Formula; Symmetry; Case; Functional; Remark; Result
Hf3Ti2VN6; P3m1; neutral Ti vacancy defect (Va_Ti) (site 2 of 2), 48-atom cell, from the pure elements; r²SCAN+rVV10; doubtful: it includes the strain energy of another functional's geometry; defect formation enthalpy ΔHf 3.35 eV
Zr2VFe3; P63/mmc; -; GGA-PBEsol; -; "S-wave velocity of the polycrystalline material 2.590 km/s; Debye characteristic temperature from elastic data 359.4 K"
Mg2La3Pt2AuIn; Amm2; -; HSE; doubtful: it includes the strain energy of another functional's geometry; formation energy -0.95 eV/atom
Zr4GaSi; I422; -; OFR2; -; cell volume per atom 19.5 Å^3/atom
Gd2SCl4(001) slab; C2/c; 10.3 Å film; HSE; -; electron affinity (EA) 3.93 eV
NbNiB2; Pnma; -; GGA-PBEsol; -; cell volume per atom 9.4 Å^3/atom
La2RuSi; R3m; (11-20) surface, 4.2 Å film; GGA-PBEsol; -; surface formation energy 1.03 J m-2
Nb3TiC2Sn2; P3m1; Al incorporated on the Sn sublattice (Al_Sn) (next to 6 Nb and 6 Sn), 1 in 8; r²SCAN; -; substitution energy E_sub -0.41 eV
CsRb2Ag3Bi2; R-3m; neutral Rb vacancy, 32-atom cell, from the pure elements; r²SCAN+SOC; doubtful: it includes the strain energy of another functional's geometry; defect formation enthalpy ΔHf 1.79 eV
Zr2O(001) slab; P42/mnm; 9.8 Å film; r²SCAN; -; "average nearest-neighbor distance ⟨dNN⟩ 2.164 Å; height difference between the highest and lowest nuclei in the film 8.136 Å; separation of the closest pair of atoms 2.069 Å"
Hf2Ti2BiSb; I4mm; Cd incorporated on the Sb sublattice (Cd_Sb), 1 in 5; GGA-PBEsol; -; electronic density of states near the Fermi level (within about 0.4 eV) 0.724 states/eV per atom
VNb2TaC4; R-3m; B substituting for C (next to 3 Nb and 3 Ta), 1 in 16; GGA-PBEsol; doubtful: the cell isn't fully relaxed; substitution energy E_sub 0.14 eV